DFT results

compound  symmetry  method  B<sub>0</sub> [GPa]
Al4AsP3  P-43m  LAK  86
Cd<sub>3</sub>HgZn<sub>4</sub>Se<sub>8</sub>  R3m  MACE-MPA-0 (machine-learned potential)  46
CaHfSi<sub>2</sub>  Amm2  LDA  105
CoPdNi  P3m1  PBEsol  217
SrCa<sub>5</sub>SnGeO<sub>2</sub>  Amm2  PBEsol  59
SnPb<sub>5</sub>Cd<sub>2</sub>Se<sub>2</sub>Te<sub>6</sub>  Fmmm  MACE-MPA-0 (machine-learned potential)  41
Ga4Al2SbAs5  Cm  PET-OMAD-S (machine-learned potential)  61
HfNb<sub>2</sub>C<sub>3</sub>  C2/m  PET-OMAD-S (machine-learned potential)  261
MnCo3  Pmmm  PBE  181
ordered Ga<sub>0.8</sub>Al<sub>0.2</sub>P  Imm2  PBE  78
In<sub>2</sub>Ga<sub>2</sub>PSb<sub>2</sub>As  P1  PET-MAD-S 1.6+D3(BJ) (machine-learned potential)  56
Cs<sub>2</sub>CrFeCl<sub>6</sub>  C2/m  SevenNet-l3i5 (machine-learned potential)  20